Computed values

[r2SCAN meta-GGA] Zr6IrSn2 in P-62m: V_zz(Ir) = 48.1 ×10²¹ V/m², (V_xx − V_yy)/V_zz at the Ir site = 0.00, size of the Ir NMR quadrupolar coupling C_Q = 950 MHz, highest zero-field quadrupole resonance frequency of the Ir nuclei = 475 MHz
[r2SCAN with HSE06 band edges] WMoO6 in Amm2, Ni on W's site, in the growth that favours it most: formation energy at the VBM for charge state 0 = 4.50 eV, formation energy at the VBM for charge state -1 = 6.52 eV, formation energy at the VBM for charge state -2 = 8.83 eV
[r2SCAN meta-GGA] IrYAs in P-62m, no. 189: V_zz(Ir) = -6.59 ×10²¹ V/m², (V_xx − V_yy)/V_zz at the Ir site = 0.12, size of the Ir NMR quadrupolar coupling C_Q = 130 MHz, highest zero-field quadrupole resonance frequency of the Ir nuclei = 65.2 MHz
[r2SCAN meta-GGA] Ba3AuIn2 in C2/c: V_zz(Au) = -38.6 ×10²¹ V/m², (V_xx − V_yy)/V_zz at the Au site = 0.22, size of the Au NMR quadrupolar coupling C_Q = 510 MHz, highest zero-field quadrupole resonance frequency of the Au nuclei = 257 MHz
[r2SCAN meta-GGA] BiIrO4 in P21/c, 193Ir Mössbauer spectrum: Ir quadrupole splitting = -1.65 mm/s, V_zz(Ir) = -9.65 ×10²¹ V/m², (V_xx − V_yy)/V_zz at the Ir site = 0.83
[r2SCAN meta-GGA] V2O11Se3 in P2_1/c, no. 14, neutral v_Se center, 4e (0.3, 0.14, 0.46), Se-rich environment: formation energy = 4.51 eV
[r2SCAN+rVV10 with HSE06 band edges] Bi2Ba4O in I4mm, no. 107, F_O center, at the defect's most favorable μ limit: formation energy at the VBM for charge state +1 = -1.07 eV, formation energy at the VBM for charge state 0 = 0.00 eV
[r2SCAN with HSE06 band edges] Ruddlesden–Popper Ti2Sr3O7, V_Ti center: transition level ε(0/4-) measured from the VBM = 1.25 eV, transition level ε(0/4-) measured down from the CBM = 2.19 eV
[r2SCAN meta-GGA] full-Heusler MnRh2Si: Young's modulus = 211 GPa, universal elastic anisotropy index = 0.63
[r2SCAN meta-GGA] CuLa2Si2 in C2/m, no. 12: ħω_p = 1.59 eV, √⟨v_F²⟩ = 3.05 ×10⁵ m/s, ρλ = 67.0 ×10⁻¹⁶ Ω m², plasma frequency along the direction where it is lowest = 1.20 eV, maximum plasma frequency = 1.92 eV, product of resistivity and electron mean free path along the most favourable axis = 51.6 ×10⁻¹⁶ Ω m²
[r2SCAN + spin-orbit coupling] Mn2K2O3 in P2_1/c, no. 14: orbital moment μ_L of Mn for b-axis magnetisation = 0.002 Bohr magnetons, μ_orb of Mn (spins ∥ [1 0 0.87]) = 0.002 Bohr magnetons
[r2SCAN meta-GGA] Sc2Au2Al in P4/mbm: size of the Au NMR quadrupolar coupling C_Q = 263 MHz, highest zero-field quadrupole resonance frequency of the Au nuclei = 138 MHz
[r2SCAN meta-GGA] Zn2AuHf in Cmcm, no. 63, 197Au Mössbauer spectrum: Au quadrupole splitting = 2.68 mm/s, V_zz(Au) = 25.0 ×10²¹ V/m², (V_xx − V_yy)/V_zz at the Au site = 0.23
[r2SCAN meta-GGA] OsY3 in Pnma, no. 62, 189Os Mössbauer spectrum: signed quadrupole coupling constant (QCC) of Os = 11.18 mm/s, V_zz(Os) = 15.7 ×10²¹ V/m², (V_xx − V_yy)/V_zz at the Os site = 0.15
[r2SCAN shifted to the HSE06 gap] AuNa2P in Cmcm, no. 63: calculated offset of the absorption onset above the band gap = 0.27 eV, direct contribution to the absorption coefficient at 589 nm = 27 per μm
[r2SCAN + spin-orbit coupling] Co2Rh in Cm: magnetocrystalline anisotropy K = 0.59 MJ/m³